formula & symmetry & functional & G [GPa] & E [GPa] \\
\hline
Mg$_2$MnPd$_6$ & P4$_2$/mnm & DFT (r2SCAN) & 47 & 126 \\
Ta$_2$Se & P4/nmm & r2SCAN+D4 & 44 & 111 \\
Ti$_3$Zn$_3$N & Fd-3m & DFT (r2SCAN) & 101 & 247 \\
Tl2SeO4 & Pnma & r2SCAN+rVV10 & 9 & 26 \\